Calculated properties

Cd_Sc in ScMnAsO [P4/nmm] (1 in 8) was studied in DFT-PBEsol, where its substitution energy equals 4.91 eV. Within DFT-r2SCAN, S_O (site 5 of 8) in MgCdZn6O8 [Pm] (1 in 16) is found to have a substitution energy of 1.81 eV. Within r2SCAN+rVV10, In substituting for Hf in Hf2ZrTiSe8 [C2/m] (1 in 8) (remark: doubtful: it includes the strain energy of another functional's geometry) is found to have a substitution energy of 3.64 eV. Cu_Pt (site 2 of 4) in Zr2NbPt9 [P4/mmm] (1 in 18) was studied in MACE-MPA-0 (machine-learned potential), where its substitution energy equals 1.09 eV. Within DFT-r2SCAN, C_N in Ta3Zn2N [P4_132] (1 in 4) is found to have a substitution energy of 1.36 eV. Within DFT-HSE06, Zr_Hf in Hf6O [R-3] (1 in 24) (remark: doubtful: it includes the strain energy of another functional's geometry) is found to have a substitution energy of -0.04 eV. Within DFT-r2SCAN, N_O (site 3 of 5) in ZnMoO4 [C2/m] (1 in 16) is found to have a substitution energy of 4.58 eV. I_Se (7-fold site) in Rb2SrSn2Se4 [C2/m] (1 in 12) was studied in DFT-r2SCAN, where its substitution energy equals 0.64 eV. Sb_Si in CaAlSi [I4_1md] (1 in 10) was studied in MS0 (remark: doubtful: it includes the strain energy of another functional's geometry), where its substitution energy equals -0.11 eV. Within SevenNet-l3i5 (machine-learned potential), P substituting for As in In2AsSb [I-42d] (1 in 8) is found to have a substitution energy of -0.03 eV. Within DFT-r2SCAN, As_Te (site 1 of 2) in Cu2ZnSiSTe3 [Cm] (1 in 12) is found to have a substitution energy of 0.57 eV. Within PET-OMat-S (machine-learned potential), Fe_Ni in Ni2PTe2 [P6_3/mmc] (1 in 12) (remark: doubtful: it includes the strain energy of another functional's geometry) is found to have a substitution energy of 0.17 eV. N_O (site 7 of 7) in CsHS2O7 [P-1] (1 in 28) was studied in DFT-PBEsol, where its substitution energy equals 3.90 eV. Within DFT-r2SCAN, Ge substituting for In (site 1 of 2) in Zr5AgIn4 [P4/mmm] (1 in 16) is found to have a substitution energy of 0.13 eV. In_Ga (site 1 of 4) in Ga4PSb3 [R3m] (1 in 16) was studied in DFT-r2SCAN, where its substitution energy equals 0.40 eV. Within DFT-r2SCAN, Zn_Ag (site 1 of 2) in Ag3PSe4 [I-42m] (1 in 12) is found to have a substitution energy of -0.05 eV. Hf_Y in YRh3Cu2 [P6/mmm] (1 in 6) was studied in PET-MAD-S 1.6 (machine-learned potential) (remark: doubtful: this method may have relaxed the cell to another structure than the given one), where its substitution energy equals 0.66 eV. Cd_Sn in CaLaPt4Sn2 [P-6m2] (1 in 8) was studied in PET-OMat-S (machine-learned potential), where its substitution energy equals 0.65 eV. Within DFT-HSE06, I_Te in Mg2CdHgTe4 [I-4] (1 in 16) (remark: doubtful: it includes the strain energy of another functional's geometry) is found to have a substitution energy of 0.99 eV. Within r2SCAN+rVV10+SOC, Se_S (next to 1 Cd and 3 Hg) in MgCdHg6S8 [P-42m] (1 in 16) (remark: doubtful: it includes the strain energy of another functional's geometry) is found to have a substitution energy of 0.14 eV. Si_Te in wurtzite CdTe [P6_3mc] (1 in 18) was studied in SevenNet-0 (machine-learned potential), where its substitution energy equals 2.32 eV. F_O in Ti3SiO [Cmcm] (1 in 6) was studied in DFT-r2SCAN, where its substitution energy equals 2.15 eV. Within PET-OMat-S (machine-learned potential), Ni_Pt in SrPt2Cd4 [P4_2/mnm] (1 in 8) is found to have a substitution energy of 1.23 eV. Bi_Sn (site 2 of 2) in Sn3Te4 [R-3m] (1 in 12) was studied in rVV10, where its substitution energy equals 0.08 eV. Within PET-OMAD-S (machine-learned potential), Ta_Hf (next to 2 S, 1 Se and 3 Te) in Hf3S2SeTe3 [Cm] (1 in 9) (remark: doubtful: it includes the strain energy of another functional's geometry) is found to have a substitution energy of 1.79 eV. S substituting for O (6-fold site) in La2CuO4 [Cmce] (1 in 16) was studied in DFT-HSE06 (remark: doubtful: it includes the strain energy of another functional's geometry), where its substitution energy equals 3.06 eV. Se substituting for Te in AgInTe2 [I-42d] (1 in 16) was studied in DFT-HSE06, where its substitution energy equals -0.19 eV. Sc substituting for Rh in PdRhSe3 [R-3] (1 in 6) was studied in WC (remark: doubtful: it includes the strain energy of another functional's geometry), where its substitution energy equals -2.58 eV. Al_Ga in Rh7Ga [Fm-3m] (1 in 4) was studied in r2SCAN+D3(BJ)-ATM, where its substitution energy equals -0.83 eV. Within DFT-HSE06, Si_Ge in Zr3PdAl3Ge2 [P31m] (1 in 6) (remark: doubtful: it includes the strain energy of another functional's geometry) is found to have a substitution energy of -0.19 eV. Mn_Ru (site 2 of 2) in NbRu3 [I4/mmm] (1 in 24) was studied in DFT-r2SCAN, where its substitution energy equals 0.01 eV. Within MACE-MPA-0 (machine-learned potential), Bi_Pt in cooperite (PtS) (1 in 16) is found to have a substitution energy of 0.82 eV.